First-principles data

GGA-PBEsol gives MgCd3Zn2Se6 (space group P3m1) an elastic stiffness constant C13 of 38.15 GPa, an elastic stiffness constant C33 of 95.98 GPa, an elastic stiffness constant C44 of 14.30 GPa, a ν (Hill average) of 0.356, a longitudinal acoustic velocity (polycrystalline average) of 3.853 km s⁻¹ and a polycrystalline shear wave velocity of 1.824 km s⁻¹.
GGA-PBEsol predicts that AgAl5 (space group P-3m1) has a c-axis resistivity–mean free path product of 8.812 10⁻¹⁶ Ω m².
HSE06 hybrid DFT gives NiTa7 (space group P4/mmm) (same cell size and shape as TiTa7) a calculated band gap of 0.00 eV.
GGA-PBEsol gives Zn3STe2 (space group Imm2) a wavenumber of the lowest-lying optical phonon at the Brillouin zone centre (negative if imaginary) of 54.00 cm⁻¹.
r2SCAN meta-GGA gives CaNi2Si2N (space group I4/mmm) (remark: without LO-TO splitting) a highest phonon wavenumber at q = 0 (without LO–TO splitting) of 969 cm⁻¹.
HSE06 hybrid DFT gives InGa3P3As (space group Cm) a calculated direct gap E_g,dir of 1.797 eV.
GGA-PBEsol gives NiSnF6 (space group R-3) a wavenumber of the lowest-lying optical phonon at the Brillouin zone centre (negative if imaginary) of 123.2 cm⁻¹.
rev-vdW-DF2 gives Cu2GeS2Se (space group Imm2) a N(E) within ~0.2 eV of E_F of 0.060 states/eV per atom.
rVV10 gives SnSTe (space group P-3m1) a wavenumber of the lowest-lying optical phonon at the Brillouin zone centre (negative if imaginary) of 24.81 cm⁻¹.
r2SCAN+D3(BJ) gives HSbS2 (space group C2/m) an enthalpy of formation of -0.30 eV per atom.
HSE06 hybrid DFT gives stannite Cu2HgGeS4 (space group I-42m) (+2.25% shear strain between [001] and [110]) a calculated direct gap E_g,dir of 1.109 eV. In experiments on unstrained Cu2HgGeS4 (high-temperature orthorhombic, Pmn21), the band gap is 1.6 eV.
HSE06+BSE gives GaAlB2N4 (space group R3m) (at 20 GPa) an electron–hole binding energy of the lowest direct excitonic state of 0.491 eV, an energy of the lowest optically active exciton of 4.654 eV and a real part of the complex refractive index at 589 nm with excitonic effects of 2.194.
HSE06 hybrid DFT predicts that Cs2KCo3Se6 (space group C2/m) has a unit cell dimension a of 6.424 angstrom, a b-axis lattice constant of 11.13 angstrom, a cell length c of 7.992 angstrom, a density of 5.767 g/cm3, an average nearest-neighbor distance ⟨d_NN⟩ of 2.677 angstrom and an angle between the a and c axes of the conventional cell of 105.6 degrees.
rVV10 gives Sn3Ge2S10 (space group P-3m1) (on the lattice of Sn3Ge2Se10) (remark: without LO-TO splitting) a highest phonon wavenumber at q = 0 (without LO–TO splitting) of 298 cm⁻¹.
HISS gives TiAgF6 (space group P-1) a calculated band gap of 3.88 eV.
r2SCAN meta-GGA gives InTeS (space group Cmcm) (external pressure of 3 GPa) a wavenumber of the lowest-lying optical phonon at the Brillouin zone centre (negative if imaginary) of -47.67 cm⁻¹.